## α-cristobalite SiO2(101) with 4.9 single silanols per nm², C atom (in C9H24N3Zr; bonded to 3 H and N; 3.3 Å above the adsorbate-free surface's top heavy atom) of the adsorbed product of the step O-H* + Zr(NEtMe)4 → O-Zr(NEtMe)3* + HNEtMe, coverage 0.61 per nm²
PBEsol ΔSCF on r²SCAN+rVV10 geometries results
remark: not checked against measurements; the product may have lower forms
ΔE_B(C 1s) relative to C bound to 3 H and N in TEMAZr vapor: 0.34 eV

## hydroxylated α-Al2O3(0001), with 15.3 bridging OH per nm², C atom (in C3H8HfN; bonded to 2 H, N and C) of the adsorbed product of the step O-H* + (O)2Hf(NEtMe)2* → (O)3Hf(NEtMe)* + HNEtMe (earlier: Hf(NEtMe)4 binds at O-H and loses NEtMe as HNEtMe, then the grafted group loses NEtMe as HNEtMe to another O-H), coverage 0.73 per nm²
r²SCAN ΔSCF on r²SCAN+rVV10 geometries results
remark: not checked against measurements; the product may have lower forms
ΔBE(C 1s) vs. gas-phase TEMAHf (reference C bonded to 2 H, N and C): -1.00 eV
initial-state part of the C 1s shift (relative to C bonded to 2 H, N and C in gaseous Hf(NEtMe)4): -0.47 eV
final-state (screening) part of the C 1s shift (relative to C bonded to 2 H, N and C in gaseous Hf(NEtMe)4): -0.53 eV

## pristine ruthenium (0001) substrate, C atom (in C14H17Ru; bonded to H, 2 C and Ru, and to 2 Ru of the surface) of the adsorbed product of the step Ru(EtCp)2 → C14H17Ru* + H* (Ru(EtCp)2 dissociates at a C-H bond of an ethyl's CH3), surface coverage 0.99 nm⁻²
r²SCAN ΔSCF on r²SCAN+rVV10 geometries results
remark: not checked against measurements; the product may have lower forms
C 1s binding energy shift relative to C bonded to H, 2 C and Ru in gas-phase Ru(EtCp)2 (1.43, 1.43 and 2.18 Å from its heavy neighbors), with the adsorbate-free surface's work function added: 0.74 eV
initial-state part of the C 1s shift (relative to C bonded to H, 2 C and Ru in gaseous Ru(EtCp)2, 1.43, 1.43 and 2.18 Å from its heavy neighbours, after adding the adsorbate-free surface's work function): 3.04 eV
final-state (screening) part of the C 1s shift (relative to C bonded to H, 2 C and Ru in gaseous Ru(EtCp)2, 1.43, 1.43 and 2.18 Å from its heavy neighbours, after adding the adsorbate-free surface's work function): -2.30 eV